Calculated properties

bare (001) surface of C54-TiSi₂, F atom (bonded to Ti of the surface; one of 2 alike) of reacted XeF2 (split into Xe (on Ti) and 2 × F (on Ti)), coverage 0.64 per nm² by r2SCAN+rVV10 (remark: the thin slab distorts; the surface is metastable, as it has a lower form; other products may be lower) => bond length F-Ti (to the surface) 1.79 Å, height above the adsorbate-free surface's top heavy atom 2.0 Å